With PET-OMAD-S (machine-learned potential), we obtain for a Bi substitutional on Au (Bi(Au)) in Pd2AuSe3 (P-3m1) (sublattice concentration 1/6) a substitution energy E_sub of -1.1 eV.